Simulation summary

Formula  System  Method  Remark  Reaction enthalpy at 298 K [eV]
reaction MoO2F2(g) + 1/2 chd(g) → Mo(s) + 1/3 C6H6(g) + CO2(g) + 2 HF(g)  chd: 1,3-cyclohexadiene  CCSD(T) with measured sublimation enthalpies  -  -0.15
reaction 3 [Al(N(CH3)2)3]2(g) + Ru(CO)5(g) → RuAl6(s) + 9 HN(CH3)2(g) + 9 CH3NCH2(g) + 5 CO(g)  -  ωB97M-V with measured sublimation enthalpies and rev-vdW-DF2's formation energy of the solid  this method missed its lab check  21.41
reaction IrH(PF3)4(g) + 5/2 [AlCl3]2(g) + 13 H2(g) → IrAl(s) + 4 AlF3(g) + 15 HCl(g) + 4 PH3(g)  -  CCSD(T) with measured sublimation enthalpies and rev-vdW-DF2's formation energy of the solid  -  9.27
the reaction WCl6(g) + 5/3 Si3H8(g) → WSi2(s) + 3 SiCl2(g) + 20/3 H2(g)  -  ωB97M-V with measured sublimation enthalpies and rev-vdW-DF2's formation energy of the solid  this method missed its lab check  -2.74